DFT results

Ta6GaSb (Pm-3), Mo(Ta), substituted fraction x = 1/24; PBEsol; substitution energy -0.2 eV
CrN (I4/m), Co substituting for Cr, 1 in 12; HSE06 (remark: doubtful: the cells may differ in a second way, such as a distortion that only some of them made, so their differences needn't come from the stated change); substitution energy 0.6 eV
pyrite-type stannic oxide, Te(Sn), substituted fraction x = 1/8; r²SCAN+SOC; substitution energy 3.4 eV
MgZn2WO6 (R3), Cu(Zn) (3-fold site), substituted fraction x = 1/8; r²SCAN (remark: doubtful: the run may have ended in a false, metastable or unconverged electronic or spin state); substitution energy 2.6 eV
CuAu-type NbIr, Mo(Nb), substituted fraction x = 1/16; MACE-MPA-0 (machine-learned potential); substitution energy 0.4 eV
In3Al5P8 (R3m), Ti(Al) (site 4 of 5), substituted fraction x = 1/20; GAM (remark: doubtful: it includes the strain energy of another functional's geometry); substitution energy 0.4 eV
fluorite-type PtIn2, Ru(In), substituted fraction x = 1/16; r²SCAN (remark: doubtful); substitution energy 2.0 eV
RuFeTe4 (P2/m), I substituting for Te (3-fold site), 1 in 16; vdW-DF2; substitution energy 0.4 eV